Calculated properties

formula, symmetry, system, theory, remark, density of broken bonds [per nm²], longitudinal elastic stiffness along the plane's normal [GPa]
In, #139, "cleavage fracture on (110) planes, body-centred tetragonal structure, cut between atomic planes 2.28 Å apart", r²SCAN, "in r2SCAN the structure is unstable, or nearly so, even before it's strained", 34.8, 52
NaCl, #225, "cleavage fracture on (211) planes, sodium and chlorine in the top layer of each fracture surface, split between planes spaced 1.14 Å apart", r²SCAN, -, 20.8, 51
RuAl, #221, "cleavage fracture on (110) planes, ruthenium and aluminum in the top layer of each fracture surface, split between planes spaced 2.11 Å apart", r²SCAN, -, 63.7, 386
TaAl3, I4/mmm, "cleavage on the (100) plane, D022 structure, cut between atomic planes 1.92 Å apart, with Ta and Al outermost on both sides", r²SCAN, -, 49.1, 271